{"compound": "wurtzite ZnO", "system": "defect pair of a Zn vacancy and an In substitutional on Zn (V_Zn–In_Zn), net spin 1 μB at charge 0 and 0 μB at charge -1", "method": "DD-r²SCAN", "remark": "such values missed their lab check", "reorganization energy in charge state 0, from the optimized geometry of charge state -1 [eV]": 0.76, "Huang–Rhys S of the final charge state 0 after a vertical transition at the geometry of charge state -1": 23, "effective phonon energy ħΩ in charge state 0, along the 0/-1 configuration coordinate [meV]": 27, "reorganization energy in charge state -1, from the optimized geometry of charge state 0 [eV]": 0.98, "Huang–Rhys S of the final charge state -1 after a vertical transition at the geometry of charge state 0": 26, "effective phonon energy ħΩ in charge state -1, along the 0/-1 configuration coordinate [meV]": 33}
{"compound": "C-type Y2O3", "system": "Bi substitutional on Y (Bi_Y), on the Y site with 6 O neighbours at a mean 2.28 Å, net spin 1 μB at charge +1 and 0 μB at charge 0", "method": "r²SCAN", "remark": "one charge is never the lowest (negative U); such values missed their lab check", "reorganization energy in charge state +1, from the optimized geometry of charge state 0 [eV]": 0.86, "Huang–Rhys S of the final charge state +1 after a vertical transition at the geometry of charge state 0": 15, "effective phonon energy ħΩ in charge state +1, along the +1/0 configuration coordinate [meV]": 51, "reorganization energy in charge state 0, from the optimized geometry of charge state +1 [eV]": 0.97, "Huang–Rhys S of the final charge state 0 after a vertical transition at the geometry of charge state +1": 17, "effective phonon energy ħΩ in charge state 0, along the +1/0 configuration coordinate [meV]": 52}
{"compound": "wurtzite GaN", "space_group": "P63mc", "system": "defect pair of a Ga vacancy and a Zn substitutional on Ga (V_Ga–Zn_Ga), net spin 0 μB at charge 0 and 1 μB at charge -1, in a metastable form at charge -1", "method": "DD-r²SCAN", "remark": "the same atoms are lower as another defect; such values missed their lab check", "reorganization energy in charge state 0, from the optimized geometry of charge state -1 [eV]": 1.01, "Huang–Rhys S of the final charge state 0 after a vertical transition at the geometry of charge state -1": 22, "effective phonon energy ħΩ in charge state 0, along the 0/-1 configuration coordinate [meV]": 42, "reorganization energy in charge state -1, from the optimized geometry of charge state 0 [eV]": 1.01, "Huang–Rhys S of the final charge state -1 after a vertical transition at the geometry of charge state 0": 24, "effective phonon energy ħΩ in charge state -1, along the 0/-1 configuration coordinate [meV]": 39}
{"compound": "alpha-quartz SiO2", "space_group": "P3221", "system": "interstitial B, net spin 0 μB at charge -1 and 1 μB at charge -2, in a metastable form at charge -2", "method": "DD-r²SCAN", "remark": "such values missed their lab check", "reorganization energy in charge state -1, from the optimized geometry of charge state -2 [eV]": 1.36, "Huang–Rhys S of the final charge state -1 after a vertical transition at the geometry of charge state -2": 44, "effective phonon energy ħΩ in charge state -1, along the -1/-2 configuration coordinate [meV]": 24, "reorganization energy in charge state -2, from the optimized geometry of charge state -1 [eV]": 1.35, "Huang–Rhys S of the final charge state -2 after a vertical transition at the geometry of charge state -1": 36, "effective phonon energy ħΩ in charge state -2, along the -1/-2 configuration coordinate [meV]": 31}